1. freestanding (111)-oriented monoclinic ZrO2 (P21/c) thin film with a thickness of 5 cation layers, 49 Å² surface cell, 1 HCl added to each of the top and bottom faces: one-shot HSE06 on r2SCAN+rVV10 orbitals and geometries (remark: not checked against measurements; sensitive to the arrangement of H; the k-mesh can miss a band edge) ionization energy averaged over both surfaces 8.46 eV, χ (mean of both faces) 3.28 eV, computed energy gap (counting any surface states) 5.18 eV
2. unsupported 8-cation-layer HfO2 (100) slab cleaved from the tetragonal P42/nmc phase, clean (2×1) slab, indexed to a 3.6 Å × 3.6 Å × 5.2 Å cell: one-shot HSE06 on r2SCAN+rVV10 orbitals and geometries (remark: not checked against measurements; the film left that phase as it relaxed, and what it became depends on the search; the k-mesh can miss a band edge) ionization energy averaged over both surfaces 6.71 eV, χ (mean of both faces) 1.26 eV, computed energy gap (counting any surface states) 5.45 eV
3. freestanding (001)-oriented monoclinic Hf0.5Zr0.5O2 (P21/c) thin film with a thickness of 2 cation layers, ordering: alternating Hf/Zr planes, in-plane lattice: relaxed, areas: as cut, adsorbates: none: HSE06 on r2SCAN+rVV10 geometries (remark: not checked against measurements; the film left that phase as it relaxed, and what it became depends on the search; the k-mesh can miss a band edge) ionization energy averaged over both surfaces 9.43 eV, χ (mean of both faces) 2.96 eV, computed energy gap (counting any surface states) 6.47 eV